MgZnTe₂ (Pmn2₁)
functional: r2SCAN meta-GGA
K0: 43 GPa

hexagonal MnFeP (P-62m), neutral P monovacancy (V_P) (next to 3 Fe and 6 Mn), simulation box of 27 atoms
functional: PBEsol+DMFT
largest lasting magnetic moment of any d shell in the paramagnetic regime: 2.977 Bohr magnetons
largest equal-time local magnetic moment of any d shell: 3.256 Bohr magnetons

Ti₃Zn₂O, (001) thin film, approximately 8 Å thick, indexed in the ordered unit cell, with Zr on the outermost Ti sites
functional: HSE06 hybrid DFT
calculated band-gap energy: 0.0 eV

Y₃CuZn₂ (P4/mmm), (110) surface, slab thickness = 9.8 Å
functional: DFT (PBEsol)
electronic DOS in a window of about ±0.2 eV centered on the Fermi energy: 0.955 states/eV per atom

SrCaS₂O₈ (P-3m1), N incorporated on the O sublattice (N_O) (1-fold site), 1 out of 24
functional: r2SCAN meta-GGA
ΔE_sub: 5.4 eV

SrPb₂F₆ (Immm), (110) surface, slab thickness = 10.1 Å
functional: r2SCAN meta-GGA
calculated band-gap energy: 4.8 eV

Mg3Ge2 (P43212), (100) surface, 5.3 Å film
functional: TM
remark: doubtful: it includes the strain energy of another functional's geometry
E_surf: 0.9 J/m²

Fe₄IrAl₅, (110) thin film, about 8 Å thick, with zinc in place of the outermost aluminum
functional: DFT (PBEsol)
net spin moment: 0.8 Bohr magnetons per atom

Pd₆SnTe₂ (P-62m), I incorporated on the Te sublattice (I_Te), 1 out of 6
functional: r2SCAN-L
electronic DOS in a window of about ±0.4 eV centered on the Fermi energy: 0.423 states/eV per atom

TaNbC2 (I41/amd), (001) surface, 4.4 Å film
functional: vdW-DF
remark: doubtful
E_vac − EF: 3.1 eV

B₂NP (P-4m2), C incorporated on the N sublattice (C_N), 1 out of 16
functional: GFN1-xTB (tight binding)
calculated largest energy gap near the Fermi level: 2.303 eV
calculated gap between the highest occupied and lowest unoccupied levels: 0.000 eV

Ba₄N₂FBr (R-3m), P incorporated on the N sublattice (P_N), 1 out of 8
functional: r2SCAN meta-GGA
lattice constant a: 4.138 Å
c-axis lattice parameter: 43.55 Å
average bond length at the dopant site (6 nearest neighbors): 3.012 Å
volume change per atom: 3.439 %